First-principles data

(112̄0)-oriented rhombohedral Pb₃Sn₂S₂Se₃ surface (R3̄m), 4.3 Å film
functional: GGA-PBE
IP: 4.74 eV

tetragonal MgTi₂O₄ (I4₁/amd)
functional: r²SCAN
near-Fermi-level density of states (DOS, window half-width ≈ 0.4 eV): 0.581 states/eV per atom

trigonal ordered Si₃Sn₁.₅Ge₀.₅C (P3)
functional: PBE0
remark: doubtful: it includes the strain energy of another functional's geometry
ΔE_mix vs. P31m Si₂SnGe and P31m Si₂SnC: -55.05 meV atom⁻¹

SnBiSbTe4 (R3m)
functional: LAK
hole eff. mass (directional harmonic avg.): 0.056 m_0

NiRhAs2Se6 (C2)
functional: r²SCAN+rVV10
remark: doubtful: it includes the strain energy of another functional's geometry
ΔHf: -0.21 eV atom⁻¹

rhombohedral ordered Zr₀.₅Ti₀.₅N (R3̄m), W_Zr defect, 25% W
functional: LDA
near-Fermi-level density of states (DOS, window half-width ≈ 0.4 eV): 0.411 states/eV per atom

TaMo2ReS8 (Pmm2), Cl substituting for S (next to 1 Mo and 2 Ta), 1 in 16
functional: r²SCAN+D3(BJ)
ΔE_sub: -0.38 eV

trigonal SnC (P3m1)
functional: GGA-PBEsol
lattice constant a: 3.541 angstrom
cell parameter along the c axis: 9.017 angstrom
volumetric mass density: 6.652 g/cc
mean nearest-neighbour (NN) spacing: 1.973 angstrom
smallest interatomic separation: 1.546 angstrom

(112̄0)-oriented δ1-MoN surface, 8.6 Å film
functional: GGA-PBE
WF: 4.33 eV
observed: MoN (phase not stated): work function 5.33 eV (capacitor top electrode material)

(112̄0)-oriented rhombohedral CdSnTe₃ surface (R3m), 8.8 Å film
functional: GGA-PBEsol
IP: 4.74 eV

rhombohedral ordered GaTe₀.₅S₀.₅ (R3m), freestanding sheet, 4 layers
functional: r²SCAN+D3(BJ)
remark: doubtful
IP: 5.70 eV

(112̄0)-oriented trigonal In₃NAsSb surface (P3m1), 4.2 Å film
functional: GGA-PBE
specific surface energy: 0.14 J/m2

(010)-oriented monoclinic Cu₃Al surface (P2₁/m), 4.0 Å film
functional: PBE+D3
remark: doubtful
near-Fermi-level density of states (DOS, window half-width ≈ 0.2 eV): 0.379 states/eV per atom

ordered CrBr₀.₅Cl₂.₅, freestanding sheet
functional: GGA-PBE
remark: doubtful
IP: 6.40 eV

monoclinic Ga₃PAs₂ (Cm), N_P defect, 1 in 6
functional: GGA-PBE
ΔE_sub: 1.39 eV

(110)-oriented tetragonal ordered RbCl₀.₅I₀.₅ surface (P4/mmm), 11.7 Å film
functional: HSE06@PBE
IP: 5.87 eV

wurtzite ZnO (P63mc), (10-10) surface, 5.6 Å film
functional: HSE06@PBE
calculated lowest direct bandgap: 3.004 eV
observed: bulk ZnO (wurtzite, P63mc): band gap 3.37 eV

(0001)-oriented alpha-Ga₂O₃ surface (R3̄c), 4.5 Å film
functional: PBE+D3(BJ)
remark: doubtful: it includes the strain energy of another functional's geometry
specific surface energy: 1.55 J/m2

CaCdGeP2 (P63mc)
functional: PBE0+D3(BJ)-ATM
calculated lowest direct bandgap: 1.195 eV

WMo (Cmmm), (100) surface, 9.4 Å film
functional: GGA-PBEsol
WF: 4.13 eV

SnSiO4 (C2)
functional: GGA-PBE
lattice constant a: 9.163 angstrom
unit-cell edge length b: 5.266 angstrom
cell parameter along the c axis: 9.167 angstrom
volumetric mass density: 3.167 g/cc
mean nearest-neighbour (NN) spacing: 1.771 angstrom
conventional unit cell angle β: 91.70 degrees

(001)-oriented monoclinic CoNiSi₂ surface (P2₁), 4.4 Å film
functional: r²SCAN
near-Fermi-level density of states (DOS, window half-width ≈ 0.2 eV): 0.543 states/eV per atom

monoclinic ordered HfS₀.₅Se₁.₅ (Pm)
functional: r²SCAN+rVV10
CBM effective mass: 0.49 m_0

rhombohedral Ge (R3̄m), Va_Ge⁰ defect, under +1.6% of biaxial strain in the (111) plane, 32-atom cell, from the pure elements
functional: PET-OMat-S (machine-learned potential)
energy of formation: 2.57 eV
observed: Ge (Fd-3m): vacancy formation energy 2 eV (from quenched-in acceptor attributed to vacancy, quenching)